Compound; Case; Functional; Remark; Smallest bond length d(O–Zn) [Å]; Longest O–Zn bond length [Å]; Surface–adsorbate O–Zr bond length [Å]
bare (101̄0) facet of hexagonal wurtzite ZnO; "surface O atom (bonded to 3 Zn, and to Zr of the adsorbate; 0.1 Å below the adsorbate-free surface's top heavy atom) beside the adsorbed product of the step Zr(NMe2)4 → Zr(NMe2)3* + NMe2*, adsorbed at a surface density of 0.75 × 10¹⁴ per cm²"; r²SCAN+rVV10; the product may have lower forms; 1.98; 2.05; 2.11